Computed values

PBEsol predicts that the (010) surface of Sc6ZnSe5 [C2/m] (11.4 Å film) has a DOS near EF (about ±0.2 eV) of 0.527 states/eV per atom. HISS predicts that the (110) surface of Ti4TaAl5 [P4/mmm] (4.0 Å film) (remark: doubtful: it includes the strain energy of another functional's geometry) has a surface energy γ of 1.98 J/m2. MGGAC predicts that the (11-20) surface of RuNbGe [#187] (8.5 Å slab) has a vacuum work function of 4.50 eV. r2SCAN+SOC gives Pd substituting for Cu (next to 3 Cu and 3 Si) in Ca2Cu4SiGe [P-3m1] (1 in 16) (remark: doubtful: it includes the strain energy of another functional's geometry) a substitution energy E_sub of -0.89 eV.